Formula, Space group, Theory, Remark, ΔE_mix vs. R-3m Hf₃N₂ and R-3m Zr₃N₂ [meV/atom]
monoclinic ordered Hf₀.₅Zr₂.₅N₂, "Pm, monoclinic", rSCAN, doubtful: it includes the strain energy of another functional's geometry, -0.434